Simulation summary

Formula  Symmetry  Theory  Result
C14H17N5OS2Zn  P-1  r2SCAN+rVV10  per-atom electron population of the occupied Zn(3d) states 9.9; barycentre of the filled part of the Zn 3d band referenced to the valence band edge Ev -4.98 eV; per-atom electron population of the occupied C(2p) states 2.7; barycentre of the filled part of the C 2p band referenced to the valence band edge Ev -5.22 eV; per-atom electron population of the occupied O(2p) states 4.5; barycentre of the filled part of the O 2p band referenced to the valence band edge Ev -3.61 eV
RuIrF₆  No. 149  DFT-r2SCAN  largest on-site spin moment (sphere-integrated) 0.62 μB
spinel CdSc₂Se₄  -  r2SCAN+rVV10  energy separation between the two highest valence bands 0.00 eV
Rb₃TlNp₂Te₆  No. 12  r2SCAN+rVV10  average Bader charge of Rb 0.78 e; average Bader charge of Tl 0.45 e; average Bader charge of Np 1.69 e; average Bader charge of Te -1.02 e
Cs₆HF₅  No. 12  r2SCAN+rVV10  m*h (∥ [10−1]) 8.3 mₑ; m*h (∥ [101]) 16 mₑ
Co₆RhPt  No. 123  DFT-r2SCAN  site-resolved magnetic moment (Rh) 0.83 μB; site-resolved magnetic moment (Pt) 0.38 μB
Y₃Pd₄Al₇  No. 12  DFT-r2SCAN  shortest Pd–Al distance 2.52 Å; shortest Y–Pd distance 2.97 Å
MgPt₂Sn₂  No. 59  DFT-r2SCAN  average Bader volume per Mg atom 5.8 Å3; average Bader volume per Pt atom 25.9 Å3; average Bader volume per Sn atom 20.5 Å3